Computed values

According to r²SCAN+U+rVV10, Cs2NaCu2Cl6 in C2/m has a formation energy from the elements of -1.53 eV/atom. According to r²SCAN+rVV10, Cs2PdH2 in #139 has a formation energy from the elements of -0.32 eV/atom. According to DFT-r2SCAN, RbNaPbO3 in #15 has a formation energy from the elements of -1.39 eV/atom. At the r²SCAN+rVV10 level, Cu2SiTe4 in #111 shows a formation energy from the elements of -0.04 eV/atom. According to DFT-r2SCAN, Ca2RhPtGe4 in #38 has a formation energy from the elements of -0.69 eV/atom. At the DFT-r2SCAN level, CrNi5Ir6 in #12 shows a formation energy from the elements of 0.00 eV/atom. At the DFT-r2SCAN level, MnFe3Ga in #11 shows a formation energy from the elements of -0.04 eV/atom. At the DFT-r2SCAN level, SrCa4Pd2 in P21/m shows a formation energy from the elements of -0.42 eV/atom. According to DFT-r2SCAN, Sc20Si12C in #10 has a formation energy from the elements of -0.82 eV/atom. At the DFT-r2SCAN level, LiBaCoH6 in #149 shows a formation energy from the elements of -0.40 eV/atom. At the DFT-r2SCAN level, Remeika phase La3Ir4Sn13 shows a formation energy from the elements of -0.56 eV/atom. According to DFT-r2SCAN, MgAg6Zn5 in #65 has a formation energy from the elements of -0.06 eV/atom.